Simulation summary

The recoil ejection of Si from the surface of bare C54-TiSi2(001) (kick 25° from the outward normal at a random open azimuth to the Si atom, which has 4 Si-Ti and 3 Si-Si bonds to the surface and is outermost, 1.57 nm² cell at 0 K, one trajectory after a recoil of 8.072 eV) was studied in r2SCAN molecular dynamics, where its force pulling the Si back (at 8.53 fs) equals 0.96 eV/Å, its force pulling the Si back (at 16.09 fs) equals 0.83 eV/Å, its force pulling the Si back (at 23.94 fs) equals 1.48 eV/Å, its force pulling the Si back (at 32.19 fs) equals 2.32 eV/Å, its force pulling the Si back (at 42.73 fs) equals 1.89 eV/Å and its force pulling the Si back (at 54.36 fs) equals 1.55 eV/Å.
Within HSE06, the point defect Pt(Al) in ordered Sc0.125Al0.875N in No. 8 (chemically ordered alloy, 2a site, 4 N neighbors, mean bond length 1.91 Å) is found to have a zero phonon line (hole capture at charge -1) of 2.74 eV, a relaxation energy (hole capture at charge -1) of 1.00 eV, a mean phonon energy (hole capture at charge -1) of 47 meV, a classical barrier to nonradiative capture (hole capture at charge -1) of 0.75 eV, an emission peak if radiative (hole capture at charge -1) of 1.74 eV and an emission width at 300 K (hole capture at charge -1) of 0.60 eV.
Within r2SCAN-D4/SMD//B3LYP-D4 with no outer waters, the aqueous conversion of [Mo(C4H4O6)(H2O)3]⁺ (octahedral, quartet, ligand bound by 1 alcohol OH and 2 carboxyl O, protonated at alcohol O and coordinated alcohol O) to [Mo(C4H4O6)(H2O)4]⁺ (octahedral, quartet, ligand bound by 1 alcohol O and 1 carboxyl O, protonated at alcohol O and carboxyl O) (balanced by liquid water; ligand, in any protonation state: L-tartrate) (remark: not checked against measurements) is found to have a standard Gibbs energy change at 25 °C of 4.5 kJ/mol.
Within PBE0-D3(BJ) on r2SCAN+rVV10 geometries, the reaction Sn-O + NH3 → Sn-NH2 + H-O of one molecule with one Sn-O bond in amorphous ZnSnO3 (at one 2.04 Å bond picked as typical, with the attacked Sn bonded to 6 O, and the leaving O to 2 Sn and 1 Zn at angles of 127° and 128° to the bond) (remark: a learned potential made the glass) is found to have a theoretical gap of the cell at Γ (before the molecule comes) of 3.13 eV, a theoretical gap of the cell at Γ (with the molecule beside it, before it reacts) of 3.31 eV and a theoretical gap of the cell at Γ (in the product) of 3.30 eV.
The Nb(Zr)–V(O) pair in monoclinic ZrO2 in No. 14 (charge -2, spin 1/2, on the O site with 4 Zr at a mean 2.21 Å, about C1 symmetry, nucleus: Zr with 6 O at 2.02 to 2.35 Å, 3.13 Å from the atom with the most spin) was studied in DD-PBE0 on HSE06 geometries (remark: hardly checked against measurements for such a metal; the isotropic part is numerically unsure by about 3 MHz; the isotropic part lacks core polarization), where its isotropic ⁹¹Zr hyperfine coupling a equals 7.30 MHz.
Within HSE06 on r2SCAN geometries, a Zn atom (bonded to 4 O at 1.93 to 1.99 Å) in amorphous In-Zn oxide (In:Zn = 1:5) (defect-free, quenched sample 3) (remark: such values missed their lab check; a learned potential made the glass) is found to have a quadrupole coupling C_Q of ⁶⁷Zn of -14.1 MHz.
The point defect Fe(i) in magnesium oxide (MgO) in No. 225 (defect charge +3, spin moment 5 μB, concentration 1·10²⁰ cm⁻³, neglecting scattering by free electrons and holes) was studied in PBEsol (partly with r2SCAN force constants) + T-matrix and Boltzmann transport (remark: the same calculation in r2SCAN missed its lab check on dopants that give free carriers; the defect's scattering is probably a little low; leaves out scattering by the defect's spin or reorientation), where its lattice thermal conductivity at 300 K (with only the defect's force-constant change, as if it had no mass) equals 30.3 W/(m K).
The etch step HF(g) → F (on 1 Al) + H (on 1 O), with the surface's O-Al and O-Al parted (HF splitting its H-F bond, starting over Al and O) on amorphous Al2O3 with a surface F coverage of 7.2 nm⁻² (in-plane cell area of 1.11 nm²) was studied in HSE06-D3(BJ)//r2SCAN+rVV10 (remark: one patch of a glass that a learned potential made; the surface is metastable, as it has a lower form), where its theoretical gap of the thin slab with its surface states (before the step) equals 5.53 eV, its highest occupied level of the slab (before the step, relative to vacuum) equals -9.28 eV, its lowest unoccupied level of the slab (before the step, relative to vacuum) equals -3.74 eV, its theoretical gap of the thin slab with its surface states (at the transition state) equals 5.56 eV and its theoretical gap of the thin slab with its surface states (with the products adsorbed) equals 5.68 eV.
Within HSE06, the point defect V(N) in hexagonal BN (N↑ − N↓ equivalent to 0 μB at q = +1 and 1 μB at q = 0) is found to have a mass-weighted displacement ΔQ between the charge states (+1/0) of 1.72 amu^½ Å and a largest displacement of an atom between the charge states (+1/0) of 0.26 Å.
an O vacancy with added H near the interface of amorphous SiO2 on β-Ga2O3(-201) (1.0 Å into the β-Ga2O3 from interface 1) was studied in HSE06 (remark: one site in one model; a metastable level; the passivant doesn't stay bonded at the defect; its depth differs with its charge; this method missed its lab check), where its transition level above valence band of β-Ga2O3 (+2/+1) equals 1.32 eV.
The point defect Tc(Al) in w-AlN (charge -2, spin 2, about Cs symmetry, nucleus: N with 3 Al at 1.81 to 1.82 Å and 1 Tc at 2.28 Å, 2.28 Å from the atom with the most spin, mean of 2 alike) was studied in r2SCAN on HSE06 geometries (remark: in a test radical the isotropic part was over 25% off the all-electron value), where its isotropic ¹⁴N hyperfine coupling a equals 5.00 MHz and its axial ¹⁴N hyperfine coupling b (A∥ = a + 2b) equals -0.47 MHz.
An O atom (bonded to 2 In and 2 Zn; 3.67 Å from the defect) at interstitial H (charge -1; as H on metal; nearest metals Zn at 1.7 Å, Zn at 1.9 Å, In at 2.3 Å, Zn at 2.5 Å and Zn at 3.1 Å) in amorphous In-Ga-Zn oxide (In:Ga:Zn = 5:1:6) was studied in r²SCAN (remark: such values missed their lab check; a learned potential made the glass; usually not the lowest form at this charge; includes a lasting rearrangement of the glass), where its quadrupole coupling C_Q of ¹⁷O equals 3.33 MHz and its field-gradient asymmetry η equals 0.68.
Within r2SCAN+rVV10//rev-vdW-DF2, the reaction Zr(C2H5)Cl3* → ZrCl3* + C2H5* on Al-terminated D023-ZrAl3(110) (remark: the same calculation in rev-vdW-DF2 missed its lab check) is found to have an activation barrier from the adsorbed reactant of 0.67 eV.
Within r2SCAN molecular dynamics, one impact of a neutral 50 eV Ar atom on clean Mo(110) (θi = 0° from the normal, aim point 0.1 Å off the topmost Mo, impact parameter b = 0.10 Å (top Mo) and 1.47 Å (Mo, 2.1 Å deep), T_slab = 0 K, depth = 0 at the topmost host atom, positive downward) (remark: one trajectory, not a mean) is found to have a distance from the projectile to its nearest atom (at 0.8 fs) of 4.17 Å, a distance from the projectile to its nearest atom (at 5 fs) of 3.52 Å, a distance from the projectile to its nearest atom (at 9.2 fs) of 2.87 Å, a distance from the projectile to its nearest atom (at 13.4 fs) of 2.22 Å, a distance from the projectile to its nearest atom (at 17.8 fs) of 1.59 Å and a distance from the projectile to its nearest atom (at 21.9 fs) of 1.34 Å.
CoAl intermetallic in No. 221 (shear plane (110), shear direction [001], isotropic tension held at 2 GPa, remaining stresses relaxed, with the hydrostatically expanded crystal as the stress and strain reference) was studied in RPBE (remark: not checked against measurements), where its ideal shear strength (first peak of the true stress) equals 19.3 GPa and its engineering shear strain at the peak stress equals 28 %.
thermal atomic layer deposition of Ni on Ni(111) from NiCl2 and H2O, with NiCl2 dosed first (doses: 10 Pa for 2 s then 100 Pa for 10 s, with 5 s purges) was studied in a mean-field microkinetic model on optB88-vdW//rev-vdW-DF2 (worse than guessing on published processes) (remark: this model missed its lab check; growth may be false or begin too cold, as the functionals may put it too far downhill; no growth of Ni), where its net Ni growth per cycle (100 °C) equals 0.00 atoms/nm² and its net Ni growth per cycle (200 °C) equals 0.00 atoms/nm².
A Si atom (bonded to 3 C at 1.88 Å and 1 Si at 2.15 Å; bonded to the added Si; 6.8 Å into the 4H-SiC from the interface) at Si on C's site (charge 0; 6.8 Å into the 4H-SiC from the interface) in a stack of SiO2 on 4H-SiC(11-20) was studied in HSE06 ΔSCF (remark: atoms' shifts narrowly missed their lab check; one small model of the interface; the frozen core made Si's shifts 12% too large in test molecules), where its core-level Si 2p binding-energy shift (relative to the same atom without the defect) equals -0.72 eV.
Within r²SCAN, an In atom (bonded to 5 O at 2.03 to 2.23 Å) in a-InGaO (In:Ga = 1:2) (defect-free quenched configuration #7) (remark: such values missed their lab check, which had only other elements; a learned potential made the glass) is found to have a quadrupole coupling C_Q of ¹¹⁵In of -288 MHz and a field-gradient asymmetry η of 0.76.
An O atom (bonded to 3 Ga at 1.88 to 1.97 Å) in amorphous Ga-Zn oxide (Ga:Zn = 1:1) (defect-free, quenched sample 8) was studied in HSE06 on r2SCAN geometries (remark: such values missed their lab check; a learned potential made the glass), where its quadrupole coupling C_Q of ¹⁷O equals 6.59 MHz.
Within r2SCAN+rVV10, Ta_3 on clean β-Si3N4(0001) (most favorable adsorption geometry found, cluster unreacted with the surface) (remark: this method missed its lab check; rests on an intact structure that is metastable against reacting with the surface; the surface is metastable, as it has a lower form) is found to have an energy per atom relative to the bulk metal of 0.63 eV and a binding energy per atom against free atoms (positive if bound) of 7.68 eV.
The point defect Br(O) in lead zirconium oxide (PbZrO3) in No. 55 (4f site with 2 Zr neighbours at a mean 2.05 Å) was studied in r²SCAN, where its distance from the Br atom to its nearest neighbour, Zr (charge +1) equals 2.57 Å, its displacement of the Br atom from the lattice site (charge +1) equals 0.14 Å, its distance from the Br atom to its nearest neighbour, Zr (charge -1) equals 2.61 Å and its displacement of the Br atom from the lattice site (charge -1) equals 0.14 Å.
Within PBEsol ΔSCF on r2SCAN+rVV10 geometries, a surface Hf atom (bonded to 6 O, and to N of the adsorbate; 0.9 Å below the adsorbate-free surface's top heavy atom) beside the adsorbed product of the step O-H* + O-Hf(C5H5)(NMe2)2* → (O)2Hf(C5H5)(NMe2)* + HNMe2 (earlier: HfCp(NMe2)3 binds at O-H and loses NMe2 as HNMe2) on (001)-oriented monoclinic HfO2 after surface hydroxylation (7.6 × 10¹⁴ OH/cm² in bridging sites) (areal coverage of 0.95 per square nanometer) (remark: its lab check passed, but had no case like this; the product may have lower forms; less sure for a transition metal in a compound) is found to have a core-level Hf 4f7/2 binding-energy shift (relative to the substrate's own line) of -0.05 eV.
Within rev-vdW-DF2, the elementary step SiH2Cl2(ads) → SiHCl2(ads) + H(ads) on PF3-precovered (2.9 nm⁻²) δ-Ni2Si(100) with Ni termination, indexed in the b < a < c setting (A = 1.05 nm²) (remark: not checked against measurements; the layer rearranges into a higher form than its reference, and a lower one may exist; it may split as it lands) is found to have a reaction energy (each species adsorbed separately) of -0.41 eV.
Within ωB97X-D3(BJ), the transition state of the gas-phase abstraction SiCl(CH3)3 + Cl → SiCl(CH2)(CH3)2 + HCl (doublet path) is found to have a C-H distance (breaking bond) of 1.40 Å, a C-H Mayer bond order (breaking bond) of 0.41, a Cl-H distance (forming bond) of 1.47 Å and a Cl-H Mayer bond order (forming bond) of 0.61.